Simulation summary

cubic Sc6Ga2C (Fm-3m, cubic) / DFT (r2SCAN) / L* 73 / CIELAB red-green coordinate a* 8 / CIELAB b* 5 / CIELAB chroma C* 9
orthorhombic Mg2UTeO8 (Cmmm, orthorhombic) / r2SCAN shifted to the HSE06 gap / a-axis refractive index at 589 nm 2.06 / refractive index n along [010] at λ = 589 nm 1.87 / RI at 589 nm (along c) 2.13
LiLa4AuO8 (Cmmm) / DFT (r2SCAN) / elastic modulus c11 271 GPa / elastic modulus c12 62.4 GPa / elastic modulus c13 62.4 GPa / elastic modulus c22 209 GPa / elastic modulus c23 62.6 GPa / elastic modulus c33 270 GPa
orthorhombic ScCo2In (Pmma, orthorhombic) / DFT (r2SCAN) / maximum spin moment within an atomic sphere 1.90 μ_B / energy of the lowest competing magnetic order relative to the lowest altermagnetic order -228 meV per magnetic atom